Simulation summary

When an O atom (in ClMoO2; bonded to Mo; one of 2 alike) of the adsorbed product of the step Ge-H* + MoO2Cl2 → Ge-MoO2Cl* + HCl on germanium (100) surface in the 2×1 reconstruction with one hydrogen atom bonded to each dimer atom (adsorption density 0.78 nm⁻²) is calculated with PBEsol ΔSCF on r²SCAN+rVV10 geometries (remark: not checked against measurements; the product may have lower forms; less sure, as electrons probably drifted into a level that the hole pulls down), the O 1s core-level shift (CLS) from the line of O bound to Mo in gas-phase MoO2Cl2 is -3.33 eV.

When interstitial Zn in BN (F-43m) (charge +2, no free-carrier scattering, 1e20 defects/cm³) is calculated with r²SCAN + T-matrix and Boltzmann transport (remark: this method missed its lab check on dopants that give free carriers; the defect's scattering is probably a little low), the κ_L (300 K, massless defect, IFC perturbation only) is 380 W m-1 K-1.

When the third intermediate in the aqueous cleavage of the Si-O bond of SiF3-OSiH3 (a cluster model of SiO2) by water (helped by F⁻) (3 further explicit waters, etchant at 1 mol/L, associative path; at this point: adduct) is calculated with B3LYP-D4/C-PCM, the internuclear distance of the scissile Si–O bond to the leaving group is 1.823 Å.

We ran ωB97M-V//PBE0-D3(BJ) on the gas-phase reaction ZnCl(OiPr) → ZnHCl + Me2CO (remark: not checked against measurements) and found that its reaction enthalpy at 298 K is 64.1 kJ mol⁻¹, its ΔG_rxn at 298 K and 1 bar is 16 kJ mol⁻¹, its ΔG_rxn at 500 K and 1 bar is -17 kJ mol⁻¹ and its ΔG_rxn at 700 K and 1 bar is -51 kJ mol⁻¹.

When the surface dissociation step AlClI* + * → AlI* + Cl* on Al/Ni-terminated NiAl(110) is calculated with r²SCAN+rVV10//rev-vdW-DF2 (remark: this method puts whole depositions too far uphill), the reaction energy with each species adsorbed separately is 0.36 eV.

We ran r²SCAN+rVV10 on a short-circuited metal-insulator-metal stack (metal: Rh(111), insulator: wurtzite ZnO(0001)) (8 cation planes thick, fcc Rh strained to fit the film, abrupt single-domain model, at the interface that the polarization points away from) (remark: not checked against measurements) and found that its distance between the film's outermost cation plane and the first electrode plane is 2.68 Å, its out-of-plane buckling of the electrode's atomic layer adjacent to the film is 0.13 Å, its Bader charge summed over the near half of the electrode, per interface area is 2.50 e/nm², its average atoms-in-molecules (AIM) charge q(O) of the film's outermost oxygen is -1.17 e and its max. height of film O above the film's terminating cation layer is 0.62 Å.

We ran r2SCAN on an In atom (bonded to 6 O at 2.07 to 2.57 Å) in amorphous In-Ga oxide (In:Ga = 1:1) (defect-free, quenched sample 2) (remark: such values missed their lab check, which had only other elements; a learned potential made the glass; the sign means little, as η is near 1) and found that its quadrupole coupling constant C_Q of ¹¹⁵In is -220 MHz and its quadrupolar asymmetry parameter η_Q is 0.98.

We ran r²SCAN+rVV10 on Cr(CO)6 adsorbed on Ru(0001), with a full layer of H in fcc hollows (coverage 0.99 per nm², intact) and found that its total Bader charge summed over the adsorbate atoms, net of nuclear charge is -0.04 e and its adsorbate-induced work function change is -0.08 eV.

We ran transition-state theory on r²SCAN+rVV10 on the reaction [C2H5S]* + Hf(NMe2)4 → NMe2* + [C2H5S]Hf(NMe2)3 (Hf(NMe2)4 = tetrakis(dimethylamido)hafnium) at a full inhibitor layer of ethanethiol (bound by EtSH → C2H5S* + ½ H2; 6.1 per nm²), less one molecule per cell, on bare Cu(111) slab (at a gas pressure of 10 Pa, in a 1.48 nm² simulation cell) (remark: not checked against measurements; from a constrained structure, not a true saddle; with estimated vibrations) and found that its log10(A / s⁻¹) for the reaction from the adsorbed state at 250 °C is 9.9 and its log10 of the rate constant from the adsorbed state in s⁻¹ at 250 °C is -8.2.

When the gas-phase reaction WF5 + SiH4 → WHF4 + SiH3F is calculated with CCSD(T)//PBE0-D3(BJ) (remark: not checked against measurements), the H_TS − ΣH(separated reactants) at 298 K, one step is 34.4 kJ mol⁻¹.

We ran PBEsol on rescaled r²SCAN geometries (VASP) on substitutional Si on the Sb sublattice at an anti-phase boundary on (110) in cubic gallium antimonide (GaSb) (F-43m, no. 216) (net charge -1 e) (remark: not checked against measurements) and found that its segregation energy at the site closest to the fault plane (negative = bound) is -0.111 eV.

When the dissociation of adsorbed Al(N(CH3)2)2I into adsorbed Al(N(CH3)2)I and N(CH3)2 on Al-terminated Al3Ta(110) is calculated with rev-vdW-DF2 (remark: this method puts whole depositions too far uphill), the reaction energy with each species adsorbed separately is 0.33 eV.